Crystal & Symmetry & Case & Theory & Remark & Result \\
\hline
SnTeS$_{4}$ & P1 & - & rev-vdW-DF2 & - & energy relative to the C2/m order -4.164 meV/atom \\
V2RhPt & P4/mmm & - & HISS & without LO-TO splitting & highest zone-center phonon frequency 314 cm⁻¹ \\
AuCu$_{2}$Ag$_{5}$ & Amm2 & - & EAM (force field) & doubtful: it relaxed to a cell whose proportions differ from the given one's by over 8% & transverse speed of sound in a polycrystal 1.758 km/s; elastic Debye temperature 234.3 K \\
Mn3ZnC2 & P63/mmc & spins ferromagnetic & GGA-PBEsol & - & lattice constant a 2.851 Å; lattice constant c 16.86 Å; density 7.111 g/cm³; mean distance to the nearest neighbour 2.042 Å \\
N & P42/mnm & - & DFT-LDA & - & volume 16.6 Å³ per atom \\
W$_{3}$TaS$_{7}$Te & P3m1 & - & rev-vdW-DF2 & - & density of states within about 0.4 eV of the Fermi level 0.223 states/eV per atom \\
Ga$_{2}$InAu$_{2}$ & P6$_{3}$/mmc & uniaxial strain ε = +3% along [0001] & rev-vdW-DF2 & - & density of states within about 0.2 eV of the Fermi level 0.342 states/eV per atom; uniaxial stress, positive in tension 3.193 GPa \\
PtN$_{2}$O$_{2}$ & R-3m & - & rev-vdW-DF2 & - & formation energy -0.35 eV per atom \\
ordered Ge$_{0.375}$Sn$_{0.625}$ & Fmm2 & - & PET-MAD-S 1.6 (machine-learned potential) & - & formation energy 0.05 eV per atom \\
NbS & P-6m2 & (0001) in-plane biaxial strain of +0.75% & r2SCAN meta-GGA & - & strain normal to the (0001) plane -0.478 % \\
NiPdCo$_{4}$ & Amm2 & - & r2SCAN meta-GGA & - & calculated band gap 0.00 eV \\
InCuSb & I4mm & - & MS-B86bl & doubtful & mean Fermi velocity 9.229 10⁵ m/s \\
Pd$_{3}$CoZr$_{2}$Ge$_{3}$ & Amm2 & - & SevenNet-l3i5 (machine-learned potential) & doubtful: it relaxed to a cell whose proportions differ from the given one's by over 8% & lowest optical phonon at the zone centre (negative if imaginary) 60.39 cm⁻¹ \\
ZnPt$_{3}$Sr$_{2}$Sb$_{4}$ & P-4m2 & - & HISS+SOC & - & density of states within about 0.2 eV of the Fermi level 0.236 states/eV per atom \\
ordered Si$_{0.5}$Ge$_{0.5}$ & P-6m2 & - & HSE06 hybrid DFT & - & volume 21.3 Å³ per atom \\
Ni$_{3}$IrV$_{3}$Si$_{5}$ & R3m & - & v2-sregTM & - & net magnetic moment 0.14 μB per atom \\